Calculated properties

Q: What does rev-vdW-DF2 give for an ordered monolayer of the carboxylic acid C13H26O2 (R-COOH → RCOO* + ½ H2, R = dodecyl) on bare Co(0001) (4.76 molecules per nm², 1 per cell) (remark: not checked against measurements; uncertain by about 0.2 μB)?
A: The adsorbate-induced shift in the spin moment of the FM slab is 0.0 μB per molecule.

Task: estimate the PBEsol ΔSCF on r²SCAN+rVV10 geometries result for a C atom (bonded to 3 H and C; 2.9 Å above the adsorbate-free surface's top heavy atom) of intact adsorbed AlEt3 on p(2×1)-O/Mo(110) (0.5 ML, threefold hollow) (surface coverage 0.89 nm⁻²) (remark: not checked against measurements; at best metastable, as a reacted form is lower).
Answer: core-level C 1s binding-energy shift (relative to C bonded to 3 H and C in gaseous AlEt3, after adding the adsorbate-free surface's work function) -0.98 eV

Task: estimate the r²SCAN+rVV10//rev-vdW-DF2 result for HCHO adsorbed on Si-terminated ZrSi2(021) (axes c < a < b) (remark: the same calculation in rev-vdW-DF2 missed its lab check on binding energies).
Answer: harmonic Gibbs free energy of adsorption at 10 Pa and 200 °C -0.75 eV, harmonic Gibbs free energy of adsorption at 10 Pa and 300 °C -0.49 eV and harmonic Gibbs free energy of adsorption at 10 Pa and 400 °C -0.24 eV

Task: estimate the rev-vdW-DF2 result for an Cu(110) substrate with a pseudomorphic V coating (remark: the same calculation in r2SCAN+rVV10 missed its lab check on wetting).
Answer: energy change per atom on transferring metal from its unstrained bulk to monolayer 1 (negative when it wets) 1.16 eV, energy change per atom on transferring metal from its unstrained bulk to monolayer 2 -0.08 eV, surface energy change Δγ at 1 ML, with the film metal referenced to its bulk 2.01 J/m2 and energy change per atom on swapping the first monolayer with the substrate's outermost layer -0.54 eV